[PBEsol] Zn3GaO4 (space group I-42m, No. 121), neutral Ga-on-Zn antisite (GaZn) (site 2 of 2), 32-atom simulation cell: density of states within about 0.4 eV of the Fermi level = 0.126 states/eV per atom